DFT results

Compound & Space group & System & Method & Remark & Result \\
\hline
Sm3GaO6 & Cmc21 & - & HSE06 hybrid DFT & without LO-TO splitting & highest optical phonon frequency at Γ 669 cm-1 \\
NiCd & P4/mmm & - & r2SCAN meta-GGA & - & shear elastic modulus 49 GPa; Young's modulus 131 GPa \\
Cu2GaAlSe4 & I-4 & - & HSE06 hybrid DFT & - & calculated min. direct gap 1.78 eV \\
ScGaS3 & Cmc21 & - & strained cells' levels (r²SCAN, without spin-orbit coupling) & - & CBM deformation potential E_def 0.8 eV \\
Ti8Al4CN3 & P-3m1 & - & r²SCAN, for the best-conducting or the mean polarisation & above a zero of ε1 at 0.94 eV that is too damped to count & lowest plasmon energy (best-conducting or mean polarization) 16.10 eV \\
CuIn2PSe2 & I-4m2 & temperature: 300 & DFT (PBEsol) & - & four-phonon scattering fraction for heat-carrying phonons at 300 K (BTE, PBEsol) 24.6 %; MFP above which phonons contribute half of κ_L at 300 K from the Boltzmann transport equation with PBEsol 331.4 nm \\
BaMg4Si2 & Cmmm & - & r2SCAN meta-GGA & - & formation energy from the elements -0.27 eV atom⁻¹ \\
BaFe2O4 & Cmc21 & - & r²SCAN+U & without scattering by spins & r2SCAN+U phonon thermal conductivity in the a direction at 300 K from Boltzmann transport theory 2.24 W/(m K); b-axis lattice thermal conductivity κ_l at T = 300 K from Boltzmann transport theory at the r²SCAN+U level 2.08 W/(m K); κ_L along c at 300 K (r2SCAN+U, phonon BTE) 2.49 W/(m K); r2SCAN+U Boltzmann-transport lattice thermal conductivity κ_l along the highest-κ direction at 300 K 2.49 W/(m K); r2SCAN+U BTE mean phonon thermal conductivity at 300 K neglecting phonon-isotope scattering 2.27 W/(m K) \\
Sc3AsTe2 & R-3m & - & vdW-DF3-opt2 & - & V/N 23.2 Å³/atom \\
PtAlO4 & Cmmm & - & r2SCAN meta-GGA & - & calculated band gap 0.00 eV \\
TaVC & P3m1 & - & r²SCAN+rVV10 & - & V/N 12.3 Å³/atom \\
CrTiVTe4 & Cm & - & r2SCAN meta-GGA & - & largest atom-resolved magnetic moment 3.55 Bohr magnetons; magnetic polarization J 0.47 T; magnitude of the spin polarisation P at the Fermi energy 100 %; E(lowest non-FM order) − E(FM) 22 meV per magnetic atom \\
calcium-ferrite-type CaGa2O4 & Pnma & gap: HSE06, wavelength: 589, thickness: 500 & r²SCAN with independent particles and HSE06's gap, where absorption reaches 1 per μm & by direct transitions alone, 0.17 eV above the indirect gap & photon energy at α = 1 × 10⁴ cm⁻¹ 5.50 eV \\
Ni5InAl4 & P4/mmm & - & r2SCAN meta-GGA & - & B_0 166 GPa \\
NbWNi6 & Pmm2 & - & r2SCAN meta-GGA & - & root-mean-square Fermi speed ⟨v_F²⟩^(1/2) 2.90 10⁵ m/s; Drude plasma frequency for E ∥ a 2.89 eV; plasma frequency ω_p along b 4.24 eV; c-axis plasma frequency 2.36 eV \\
NiAsO3 & P1 & - & Meep, on r²SCAN+U with the gap of HSE06 & - & wire-grid ER (248 nm) 5.8 dB; optical transmittance of the wire grid at a wavelength of 248 nm 79 % \\
BaCuO2(110) surface & P4/mmm & - & r2SCAN meta-GGA & - & surface formation energy 0.83 J/m² \\
In4Se3 & Pnnm & - & r²SCAN+rVV10 & - & total magnetic moment per atom 0.00 μB per atom \\
9R-BaMnO3 & R-3m & - & r2SCAN meta-GGA & - & B_0 121 GPa \\
RuB4 & Pmmn & - & r2SCAN meta-GGA & - & root-mean-square Fermi speed ⟨v_F²⟩^(1/2) 6.15 10⁵ m/s; Drude plasma frequency for E ∥ a 3.53 eV; plasma frequency ω_p along b 1.77 eV; c-axis plasma frequency 1.91 eV \\
Zn2Si2As3P & C2 & - & G0W0 from r²SCAN, with spin-orbit coupling where it matters, at 300 K & - & m*_DOS (electrons, G0W0) 0.66 m_0 \\
CdZnTeS & R3m & - & G0W0 with spin-orbit coupling & - & calculated band gap 1.57 eV \\
Ca2TiO4 & P4122 & - & r²SCANh & - & total magnetic moment per atom 0.00 μB per atom \\
Ta8Ru(11-23) surface & R-3 & - & r²SCAN+rVV10 & - & surface formation energy 2.97 J/m² \\